We ran r2SCAN+SOC on bismuth metasilicate (Bi$_{2}$SiO$_{5}$) [C2/c, monoclinic] and found that its valence-band spin splitting is 0.00 meV, its k-linear spin-splitting coefficient of the valence band is 0.00 eV Å, its conduction band spin-splitting energy is 0.00 meV and its CB spin-splitting coefficient α is 0.00 eV Å. We ran r2SCAN+SOC on Be$_{2}$(BO$_{3}$)(OH)·H$_{2}$O [Cc, monoclinic] and found that its valence-band spin splitting is 0.00 meV and its conduction band spin-splitting energy is 0.00 meV.